Calculated properties

LaNiAs2 [P4/nmm], (100) surface, 5.9 Å film | BLYP | density of states N(E) averaged over approximately EF ± 0.2 eV: 0.852 states/eV per atom